First-principles data

According to PBE0-D3(BJ)//ωB97X-D3(BJ), gaseous PO(OH)2 (name: dihydroxooxophosphorus) (remark: not checked against measurements) has a vertical ionization potential of 9.60 eV, a first adiabatic ionization energy of 8.17 eV, a vertical EA of 1.21 eV, an adiabatic electron affinity (EA_a) of 2.22 eV and a vertical photodetachment energy of the anion of 3.08 eV. At the RPBE//r2SCAN+rVV10 level, the etch step (*O)2Si(CH3)2 + HF(g) + H2O(g) → (*O)SiF(CH3)2 + *OH + H2O(g) (HF breaking the Si-O back bond, with H2O as the proton's relay) on a-SiO2 surface at a coverage of 4.1 Si-CH3 nm⁻² (at the Si that starts bonded to O at 1.64, O at 1.65, C at 1.84 and C at 1.85 Å, whose 1.65 Å bond breaks, 1.45 nm² cell) (remark: not checked against measurements; a lower adsorbed state, with the proton already passed, may exist; one patch of a glass that a learned potential made; one site of one small amorphous model) shows an E(slab with both reactants co-adsorbed) − E(slab) − ΣE(isolated molecules) of -0.43 eV.